- amorphous Si₀.₇₇Mg₀.₂₃OxNy (N/(N+O) = 0.68): r2SCAN+rVV10 (remark: a learned potential made the glass) harmonic heat capacity (500 K) 0.984 J/(g K), harmonic heat capacity (600 K) 1.05 J/(g K)
- B₃₃Mo₁₇Ni₅₀ glass: r2SCAN (remark: a learned potential made the glass) harmonic heat capacity (100 K) 0.200 J/(g K), harmonic heat capacity (150 K) 0.288 J/(g K), harmonic heat capacity (200 K) 0.347 J/(g K), harmonic heat capacity (250 K) 0.387 J/(g K), harmonic heat capacity (300 K) 0.415 J/(g K), harmonic heat capacity (400 K) 0.449 J/(g K)
- amorphous Si81Sr19 oxynitride with 56% N: r2SCAN+rVV10 (remark: a learned potential made the glass) harmonic heat capacity (500 K) 0.794 J/(g K), harmonic heat capacity (600 K) 0.844 J/(g K)
- amorphous Ge₄₃Si₁₉Te₃₈: r2SCAN+rVV10 (remark: a learned potential made the glass) harmonic heat capacity (500 K) 0.286 J/(g K), harmonic heat capacity (600 K) 0.288 J/(g K)
- amorphous In₂O₃-SiO₂-SnO₂-ZnO (34.7 mol% SiO₂, 15.3 mol% SnO₂ and 11.1 mol% ZnO, balance In₂O₃): r2SCAN+rVV10 (remark: a learned potential made the glass) harmonic heat capacity (100 K) 0.182 J/(g K), harmonic heat capacity (150 K) 0.264 J/(g K), harmonic heat capacity (200 K) 0.329 J/(g K), harmonic heat capacity (250 K) 0.378 J/(g K), harmonic heat capacity (300 K) 0.415 J/(g K), harmonic heat capacity (400 K) 0.466 J/(g K)
- amorphous Hf67Zr20Si13 oxide: r2SCAN+rVV10 (remark: a learned potential made the glass) harmonic heat capacity (100 K) 0.129 J/(g K), harmonic heat capacity (150 K) 0.195 J/(g K), harmonic heat capacity (200 K) 0.247 J/(g K), harmonic heat capacity (250 K) 0.287 J/(g K), harmonic heat capacity (300 K) 0.317 J/(g K), harmonic heat capacity (400 K) 0.356 J/(g K)
- amorphous Si₀.₉₅Li₀.₀₅O₁.₉₂₅: r2SCAN+rVV10 (remark: a learned potential made the glass) harmonic heat capacity (500 K) 0.985 J/(g K), harmonic heat capacity (600 K) 1.05 J/(g K)
- amorphous Hf₀.₅₄Sc₀.₄₆OxNy (N/(N+O) = 0.5): r2SCAN+rVV10 (remark: a learned potential made the glass) harmonic heat capacity (100 K) 0.133 J/(g K), harmonic heat capacity (150 K) 0.204 J/(g K), harmonic heat capacity (200 K) 0.259 J/(g K), harmonic heat capacity (250 K) 0.300 J/(g K), harmonic heat capacity (300 K) 0.330 J/(g K), harmonic heat capacity (400 K) 0.369 J/(g K)